1. La3CoZn (C2/m): r2SCAN shear modulus of elasticity 15 GPa, modulus of elasticity 40 GPa
2. cubic AgGaCr4S8 (No. 216): r2SCAN enthalpy of formation -0.96 eV atom⁻¹
3. YAgSn (P63mc): r2SCAN+rVV10 bulk modulus 81 GPa
4. monoclinic SmSb3Se6(100) (No. 11): r2SCAN+rVV10 surface energy γ 0.28 J/m2
5. SnGeO4 (P21/c): r2SCAN density ρ 6.65 g/cm^3, formation energy with respect to competing phases 35 meV atom⁻¹, crystal binding energy relative to isolated atoms 4.89 eV atom⁻¹
6. Y3VO6 (R-3), (21-31) surface: r2SCAN+U energy of adsorption Ead of H bound to an anion -0.62 eV
7. monoclinic Cu2ZnSiTe2Se2 (No. 5): HSE06 calculated minimum direct band gap 1.48 eV, bandgap calculated with spin–orbit coupling (SOC) 1.32 eV
8. UPt2Ga (Pnma), neutral U vacancy, U-rich: r2SCAN formation energy E_f 3.01 eV
9. B-tantalum pentoxide (No. 15), niobium interstitial (Nb_i): the study of a defect in DD-RSH-CAM (with r2SCAN's lattice and size correction) depth of the defect donor level below the conduction band edge (DD-RSH-CAM functional) 1.03 eV, DD-RSH-CAM acceptor ionisation energy of the defect, measured from the valence band edge 4.75 eV, depth of the deepest CTL from the closest band edge (DD-RSH-CAM functional) 2.13 eV
10. C40 niobium disilicide (No. 180): r2SCAN magnetic moment 0.00 Bohr magnetons per atom
11. hexagonal ZrNbGa (No. 194): r2SCAN shear modulus of elasticity 72 GPa, modulus of elasticity 185 GPa
12. V3GeN (Cmcm): PBEsol shear modulus of elasticity 91 GPa, modulus of elasticity 239 GPa